Simulation summary

gaseous CHF2I⁺, doublet, cation of: difluoroiodomethane
functional: ωB97X-D3(BJ)
interatomic distance d(C-H): 1.091 angstrom
centre-to-ligand C–F distance: 1.295 angstrom
interatomic distance d(C-I): 2.353 angstrom
angle F-C-F: 113 deg
F–C–H angle: 115 deg
F–C–I angle: 104 deg